Simulation summary

GFN1-xTB (tight binding) predicts that ordered Sn<sub>0.5</sub>Ge<sub>0.5</sub>Si<sub>2</sub>N<sub>4</sub> [Pm] has a harmonic mean of the directional hole effective masses of 2.148 m_0, a VRH shear modulus G of 67.05 GPa, a Young's modulus (Voigt–Reuss–Hill average) of 173.0 GPa, a ν<sub>H</sub> of 0.290 and an empirically estimated Vickers hardness of 10.12 GPa.

GFN1-xTB (tight binding) predicts that ordered W<sub>0.25</sub>Mo<sub>0.75</sub>SSe [P3m1] (-1% (0001) biaxial strain) (remark: doubtful: it relaxed to a cell whose proportions differ from the given one's by over 8%) has a harmonic mean of the directional hole effective masses of 1.284 m_0, a strain energy of 2.159 meV/atom and a mean in-plane normal stress in the tension-positive convention of -1.887 GPa.

mBJ predicts that Zr<sub>3</sub>GeO<sub>8</sub> [Pmmm] has a harmonic mean of the directional hole effective masses of 2.677 m_0.

PBEsol gives SrPbHf2O6 [Amm2] a harmonic mean of the directional hole effective masses of 0.660 m_0.